DFT results

Crystal, Symmetry, Case, experiment, Functional, Result
MgZn5O6, "P3m1, no. 156", -, -, DFT-PBE, density 5.003 g/cm^3; nearest-neighbor distance averaged over all atoms 2.000 angstrom; a-axis lattice constant 3.291 angstrom; unit cell dimension c 15.83 angstrom; mean Mg-site bond distance (CN = 4) 1.988 angstrom
WSi2 (tungsten disilicide), "P6/mmm, no. 191", -, "WSi2 (MoSi2 type (C11b), I4/mmm): density = 9.75 g/cm³ (X-ray density)", DFT-PBE, density 9.397 g/cm^3; nearest-neighbor distance averaged over all atoms 2.537 angstrom; a-axis lattice constant 4.360 angstrom; unit cell dimension c 2.577 angstrom; minimum distance from W to any other atom 2.577 angstrom
NaBaTiBiO6, "F-43m, no. 216", under uniaxial strain of -1% in the [001] direction, -, DFT-PBE, density 6.257 g/cm^3; nearest-neighbor distance averaged over all atoms 2.167 angstrom; minimum first-shell distance around O 1.955 angstrom; longest O bond length in the first coordination shell 2.113 angstrom; average Poisson strain 0.219 %
Ce2TiO6, "P-3m1, no. 164", -, -, DFT-PBEsol, density 6.619 g/cm^3; nearest-neighbor distance averaged over all atoms 2.160 angstrom; a-axis lattice constant 3.758 angstrom; unit cell dimension c 8.701 angstrom; mean Ti-site bond distance (CN = 8) 2.153 angstrom